DFT results

| Crystal | Symmetry | Case | Theory | Result |
|---|---|---|---|---|
| HfIrAl₅ | P4/mmm | Nb_Hf defect, site fraction 1/4 | r²SCAN+SOC | substitution energy 0.6 eV |
| Mn₂CoAl₃ | P4/mmm | Sn_Al defect (12-fold site), site fraction 1/12 | PBEsol | lattice parameter a 2.775 Å; cell length c 9.754 Å; average distance from the dopant site to its 12 nearest neighbors 2.707 Å; ΔV/V (per-atom volumes) 2.268 % |
| Ga₆PAs₂Sb₃ | P1 | Si_Sb defect (site 3 of 3), site fraction 1/6 | r²SCAN | substitution energy 0.6 eV |
| YSc2Sb3 | - | (100) film, about 8 Å thick ({110} on the underlying cubic axes), with Lu for the outermost Y | PBEsol | avg. NN distance rNN 2.890 Å; height difference Δz between the highest and lowest atoms 6.815 Å; minimum distance d_min from a substitution site to any atom in the rest of the slab 2.864 Å |
| Mg₂La₄HgSn | Pmmm | - | LDA | volume per atom 29 A^3/atom |
| calciotantite (CaTa₄O₁₁) | - | - | HSE06 | formation enthalpy -3.1 eV atom⁻¹ |
| La₃Y₁₂Sc | P4/mmm | - | PBEsol | density of states within about 0.4 eV of the Fermi energy 1.567 states/eV per atom |
| Sc2CoSi2 | C2/m | Bi substituting for Si (next to 1 Co, 7 Sc and 1 Si), 25% Bi | HSE06 | density of states within about 0.4 eV of the Fermi energy 0.403 states/eV per atom |